First-principles data

## P-for-Rh substitution at the Σ5 (310)[001] symmetric tilt grain boundary in RhAl of CsCl type, replacing the least crowded rhodium atom, one solute atom for every 0.84 nm²
r²SCAN results
remark: not checked against measurements; the solute relaxes over 1 Å off that site
segregation energy from a substitutional site in bulk RhAl (negative if bound): -2.41 eV